Calculated properties

TASK run on V_O–H pair near the amorphous Al2O3/β-Ga2O3(-201) heterointerface, within non-crystalline Al2O3, 5.0 Å from interface no. 1 (remark: one site in one model; shallow levels aren't counted; the passivant doesn't stay bonded at the defect) finished: lowest-formation-energy charge state, E_F at VBM of β-Ga2O3 = 3 e, thermodynamically stable charge state with Fermi level at the conduction band edge of β-Ga2O3 = 1 e
optB88-vdW//rev-vdW-DF2 run on splitting of surface-bound HCHO into surface-bound CH2 and one O adatom on Mo(110) with C6H5C2H5 preadsorbed at an areal density of 1.7 nm⁻², 1.75 nm² cell, PhEt: ethylbenzene (remark: not checked against measurements; the search may have missed a lower arrangement of the layer) finished: ΔE_rxn (species adsorbed separately) = -1.62 eV
G0W0@ωB97X-D3(BJ)//ωB97X-D3(BJ) run on gaseous Cr(C6H6)(CO)3, name: (benzene)tricarbonylchromium (remark: not checked against measurements) finished: ionisation energy of occupied level 13, counted from the highest, degenerate levels grouped = 18.3 eV, ionisation energy of occupied level 14, counted from the highest, degenerate levels grouped = 18.4 eV, ionisation energy of occupied level 15, counted from the highest, degenerate levels grouped = 20.6 eV, ionisation energy of occupied level 16, counted from the highest, degenerate levels grouped = 24.6 eV, ionisation energy of occupied level 17, counted from the highest, degenerate levels grouped = 27.5 eV, ionisation energy of occupied level 18, counted from the highest, degenerate levels grouped = 33.5 eV
r²SCAN+rVV10 run on bare (0001) face of beta-Si3N4, C atom (in C5HF6O2; bonded to H and 2 C, and to Si of the surface) of reacted hexafluoroacetylacetone (enol) (split into C5HF6O2 (on N and Si) and H (on N)), θ = 0.67 nm⁻² (remark: the surface is metastable, as it has a lower form; other products may be lower) finished: bonded C–H distance = 1.09 angstrom, minimum C–C bond length = 1.56 angstrom, longest C–C bond = 1.62 angstrom, carbon–silicon bond distance to the surface = 1.90 angstrom, height relative to the topmost heavy atom of the surface before adsorption = 1.1 angstrom
DFT-HSE06 run on B1 MgO, Cr dopant on a Mg site, charge 0, spin 2, about D4h symmetry, nucleus: O with 5 Mg at 2.05 to 2.11 Å and 1 Cr at 2.17 Å, 2.17 Å from the atom with the most spin, mean of 4 alike finished: p-orbital spin population in the atom's PAW sphere = 0.022 electrons
HISS run on α-quartz GeO2 (P3121), Y on Ge's site, net spin 1 μB at charge 0 and 0 μB at charge -1 (remark: the same atoms are lower as another defect; one vibration describes it poorly; such values missed their lab check) finished: Huang-Rhys parameter for charge state 0, from the relaxed geometry of charge state -1 = 77, ħΩ (charge 0, 0/-1 configuration coordinate) = 17 meV, Huang-Rhys parameter for charge state -1, from the relaxed geometry of charge state 0 = 94, ħΩ (charge -1, 0/-1 configuration coordinate) = 21 meV, FWHM at 0 K of the luminescence from electron capture by a centre of charge 0 = 0.47 eV, 0 K emission peak width (FWHM) for capture of a VBM hole by the -1 charge state = 0.45 eV
DD-r²SCAN run on 4H-SiC (P63mc), Cl on C's site next to interstitial N, in its lowest form at each charge (remark: not checked against measurements) finished: relaxation volume ΔV_rel of the 0 charge state = 16.5 Å^3, dE_f/dε for biaxial strain in the (001) plane, tension positive, q = 0 = -118 meV/%, strain coefficient of the formation energy for uniaxial stress along [100], tension positive, charge state q = 0 = -47 meV/%
ωB97X-D3(BJ) run on reaction intermediate of ReCl5 + AlI3 → ReCl4I + AlClI2 (ligand exchange, gas phase), spin triplet, original bonds retained alongside the new ones finished: distance between the Re and Cl atoms whose bond is broken in the reaction = 2.52 angstrom, MBO of the Re–Cl bond that breaks in the reaction = 0.52, distance between the Al and I atoms whose bond is broken in the reaction = 2.59 angstrom, MBO of the Al–I bond that breaks in the reaction = 0.72, Re–I separation for the bond created by the reaction = 2.77 angstrom, Mayer bond order for the rhenium–iodine bond established in the course of the reaction = 0.69
RPBE//rev-vdW-DF2 run on reaction Ni(CH2CHCH2)(Cp)* → Ni(cyclo[CCHCHCHCH])(CH2CHCH2)* + H* on Ni-terminated δ-Ni2Si(100) (axes b < a < c) precovered with 5.7 CH3 per nm², slab area 1.05 × 10⁻¹⁴ cm² per cell (remark: the layer rearranges into a higher form than its reference, and a lower one may exist; the barrier may be too low, as DFT didn't follow the whole path; it binds differently on the clean surface) finished: change in apparent activation energy relative to the clean surface, both measured from the gas phase = 1.25 eV
RPBE on r²SCAN geometries run on initially bare amorphous HfO2 surface with O replaced by 2 F (2.5 per nm²), recoil ejection of HfF from the surface, kick along the outward surface normal applied to HfF as a unit, 2 Hf-O and 2 Hf-F surface bonds, Hf 1.83 Å beneath the topmost atom, 1.19 nm² supercell, T = 0 K (remark: not checked against measurements; a learned potential made the glass) finished: single-point removal energy of neutral HfF with no geometry optimization = 17.45 eV
HSE06 on r²SCAN geometries run on Ge (#227), Ge-site Ag impurity at the 90-degree Shockley partial dislocation, Burgers vector 1/6⟨112⟩, line along ⟨110⟩, glide plane (111), core structure: glide set, with the double-period reconstruction, one defect per 16.1 Å of line (remark: the same calculation in r2SCAN missed its lab check in Si; an electronic state is unsure) finished: binding energy to the dislocation (positive = attractive) at a Fermi level 0.04 eV above the VBM = 1.21 eV, binding energy to the dislocation (positive = attractive) at a Fermi level 0.61 eV above the VBM = 1.36 eV
r²SCAN+rVV10 on r²SCAN geometries run on interstitial Co in amorphous WO3, net charge +3, Fermi energy at midgap, cell average over ground-state sites (remark: not checked against measurements; a learned potential made the glass; the glass settled further in some cells) finished: solution energy with bulk cobalt as the reference state = -2.56 eV, E_sol (ref. free Co atom) = -7.45 eV
harmonic transition-state theory on rev-vdW-DF2 run on the reaction Ru(C6H6)(chd)* → Ru(chd)* + C6H6* on Ru(10-15) precovered with 1.2 chd per nm², 1.69 nm² cell, chd: 1,3-cyclohexadiene (remark: this method missed its lab check on clean surfaces' barriers; an adsorbate's ring lies on the surface, and has nearly left its metal; DFT didn't follow the whole path; may be too fast, as any rise to the separated fragments isn't counted) finished: base-10 logarithm of the forward reaction rate constant in s⁻¹ at 200 °C = 10.4, base-10 logarithm of the forward reaction rate constant in s⁻¹ at 300 °C = 10.8, base-10 logarithm of the forward reaction rate constant in s⁻¹ at 400 °C = 11.1
r²SCAN on PBEsol geometries run on amorphous solid Ni30Al45O25, melt-and-quench method (remark: its elements have begun to separate, so it may depend on the cell's size; a learned potential made the glass) finished: approx. PDOS_Ni(E_F)/ΣPDOS(E_F) = 88 %, approx. PDOS_Al(E_F)/ΣPDOS(E_F) = 9 %, approx. PDOS_O(E_F)/ΣPDOS(E_F) = 3 %
PBEsol on HSE06 geometries run on alpha-Al2O3 (#167), Zn-C pair (Zn_Al–C_Al), charge +2, spin 1, about C1 symmetry, nucleus: Zn with 5 O at 1.92 to 2.12 Å, part of the defect, 1.96 Å from the atom with the most spin (remark: the isotropic part lacks core polarization) finished: isotropic hyperfine coupling constant of ⁶⁷Zn = -10.0 MHz, b(⁶⁷Zn) (hyperfine convention A∥ = a + 2b) = 4.03 MHz
optB88-vdW on rev-vdW-DF2 geometries run on bare (110)-oriented NiAl surface, ordered monolayer of the phosphonic acid C8H19O3P (R-PO(OH)2 → RPO3* + H2, R = octyl) (remark: not checked against measurements; a small difference, which magnifies errors; at one density or more, the molecules pull a cation off the surface, and may etch it) finished: ΔE per added molecule (3.46 → 4.33 molecules/nm², ΔE < 0 favorable) = -0.4 eV
PBEsol on r²SCAN+rVV10 geometries run on isolated slab with 6 metal-atom layers built from bulk P21/c Hf0.5Zr0.5O2 in the (001) orientation, Hf and Zr in alternate planes, 2×1 cell, bare, doped with 1 N for O and 1 F for O per 53 Å² cell, dopants in the outermost cation layer at the face with the lower vacuum level before doping (remark: not checked against measurements) finished: N substitution energy, HF and NH3 consumed and H2O produced = 0.804 eV per N, vacuum-level step of the doped film minus that of the undoped film (each as the originally higher-level face minus the other) = 0.12 eV
DFT-r2SCAN run on BaTiO3(0 0 1) slab (#99), tetragonal perovskite structure, 16.5 Å slab, with a stepped cut in a cell of 7.94 × 7.94 Å, on one of the slab's two faces, for the outermost Ba atom (remark: in r2SCAN the structure is unstable, or nearly so, even before it's strained; may depend on the slab's thickness) finished: Bader atomic charge (minimum of 2 unique values) = 1.49 e, Bader partial charge Q_B (max. of 2 distinct values) = 1.59 e, d_min(Ba–O), lower of 2 distinct values = 2.479 angstrom, longer of the 2 distinct Ba–O nearest-neighbour distances = 2.787 angstrom
HSE06 on r²SCAN geometries run on amorphous In-Zn mixed oxide with a molar In-to-Zn ratio of 1:3, Zn atom (bonded to 4 O; 2.43 Å from the defect) at interstitial H (charge -1; as a hydroxyl; nearest metals Zn at 2.4 Å, Zn at 2.7 Å, Zn at 2.7 Å, In at 2.8 Å and In at 2.9 Å) (remark: such values missed their lab check; a learned potential made the glass; it may ionize in a larger cell; metals trap two of the electrons, and in HSE06 such forms are almost never as stable as charge +1; includes a lasting rearrangement of the glass; the sign means little, as η is near 1) finished: C_Q (e²qQ/h) of ⁶⁷Zn = -20.5 MHz
LAK on r²SCAN geometries run on amorphous multicomponent oxide with In, Ga and Zn cations in a mole ratio of 1:3:6, Zn atom (bonded to 4 O at 1.94 to 2.09 Å), quenched sample no. 6, free of defects (remark: such values missed their lab check; a learned potential made the glass) finished: C_Q (e²qQ/h) of ⁶⁷Zn = 21.8 MHz
DFT-r2SCAN run on Al substituting for Sc at the coincidence interface of Al3Sc(111) with N-terminated wurtzite AlN(000-1), most stable site, one antisite atom per 1.16 nm², matched at 4:13 surface cells, rotated by 13.9°, AlN strained by 3.2% and 3.2% (remark: an idealized interface, with no sites tried inside the AlN) finished: nearest-neighbor Al-N distance from the antisite atom = 1.94 angstrom, d_min(Al-Al) from the antisite atom = 2.55 angstrom, Voronoi-partitioned volume per atom for the Al antisite atom = 18.0 Å^3
dielectric-dependent r²SCAN hybrid on r²SCAN geometries run on InP (F-43m), interstitial Ni at the P core of the 30° Shockley partial, Burgers vector 1/6⟨112⟩, line along ⟨110⟩, glide plane (111), core structure: glide set, with its core atoms paired along the line, one defect per 16.7 Å of line (remark: the same calculation in r2SCAN missed its lab check in Si; includes the potential of a charged line, which depends on the cell) finished: E_b to the dislocation (E_b > 0 attractive), E_F at midgap, q_core = -1, q_bulk = +1 = 0.65 eV
r²SCAN with semicore states run on amorphous In-Zn mixed oxide with a molar In-to-Zn ratio of 5:1, O atom (bonded to 4 In at 2.05 to 2.32 Å), quenched sample no. 4, free of defects (remark: such values missed their lab check; a learned potential made the glass) finished: ¹⁷O NMR quadrupolar coupling parameter C_Q = -2.83 MHz
DFT-r2SCAN run on monoclinic ZrO2 (P21/c), Nb on Zr's site next to interstitial H, charge +1, C1 symmetry, local vibrational mode: the highest of 2, mainly a stretch of O-H (remark: the neighbours' giving way would lower it by roughly 1%) finished: single-mode anharmonic fundamental ν_01 = 3270 cm^-1, anharmonic wavenumber of the first overtone = 6315 cm^-1, anharmonic fundamental frequency with H replaced by D = 2422 cm^-1, anharmonic isotopic frequency ratio ν_H/ν_D = 1.351, relative anharmonic correction to the harmonic frequency = -6.0 %
r²SCAN+rVV10 run on polar o-HfO2 with 6.25% of the cations replaced by Nd and 1.56% of the O sites left vacant as compensation, film constrained in plane to the (001) net of the polar phase, biaxially strained by -2%, own lowest-energy orientation, alloy modeled by one Hf30Nd2O63 SQS finished: average Bader charge per Nd atom = 2.20 e, average Bader charge per Hf atom = 2.72 e, average Bader charge per O atom = -1.37 e
BEEF-vdW + harmonic transition-state theory on rescaled rev-vdW-DF2 geometries and vibrations run on inward H diffusion at Ti(0001), without tunnelling corrections, from the most favourable site in the first 2.15 Å below the surface to the most favourable one 2.15–4.3 Å deep, 1.9 H atoms/nm² (remark: the same calculation in rev-vdW-DF2 missed its lab check; magnetic, but relaxed without spin) finished: log10 k (k in s⁻¹) at 200 °C = 8.2, log10 k (k in s⁻¹) at 300 °C = 9.0, log10 k (k in s⁻¹) at 400 °C = 9.7
LAK on r²SCAN geometries run on amorphous In-Ga oxide (In:Ga = 1:1), Ga atom (bonded to 4 O; 2.70 Å from the defect) at an O vacancy (charge +2; the missing O was bonded to 3 In and 1 Ga; nearest metals In at 2.4 Å, In at 2.5 Å, Ga at 2.7 Å, In at 2.7 Å and Ga at 3.2 Å) (remark: such values missed their lab check; a learned potential made the glass; the structure isn't a minimum in HSE06) finished: ⁷¹Ga quadrupolar coupling constant C_Q = 18.4 MHz
r²SCAN on r²SCAN+rVV10 geometries run on amorphous-phase CaMgSi2O6, one N2 molecule (remark: not checked against measurements; a learned potential made the glass) finished: ΔE_sol (free gas → lowest-energy site, negative if exothermic, median over 5 cells) = 0.79 eV
DFT-r2SCAN run on Hf (#194), Li diffusing interstitially (remark: not checked against measurements; activation energies built on it missed their lab check) finished: migration barrier E_m (∥ [001]) = 0.28 eV, E_m (3D) = 0.71 eV
TASK run on O vacancy with 2 Al in place of Hf and Zr beside it near the interface of orthorhombic Hf0.5Zr0.5O2(100) on amorphous SiO2, at a depth of 0.3 Å in orthorhombic Hf0.5Zr0.5O2, measured from interface 1 (remark: one site in one model; involves a charge at which the stack's own anions bond to each other; the same calculation in HSE06 missed its lab check) finished: Fermi energy, from the orthorhombic Hf0.5Zr0.5O2 VBM, at which charge states +2 and 0 are equally stable = 0.65 eV
r²SCAN+rVV10 run on Y-substituted AlN in the layered hexagonal phase, kept flat, with Y at 8.33% cation-site occupancy, lattice-matched in plane to wurtzite (0001), biaxially strained by 0%, one SQS supercell (Al44Y4N48) finished: average volume per cation = 19.62 Å^3, c-to-a ratio = 1.427, half the trace of the in-plane stress tensor (tensile positive) = -30.1 GPa
HSE06 on r²SCAN+rVV10 geometries run on polar o-ZrO2 with 6.25% of the cations replaced by Mg and 3.12% of the O sites left vacant as compensation, (111) thin film, in-plane biaxial strain 0%, one Zr30Mg2O62 quasirandom supercell, homogeneous ferroelectric switching along the polar/spacer layer-exchange path finished: calculated bandgap (at the transition state) = 5.24 eV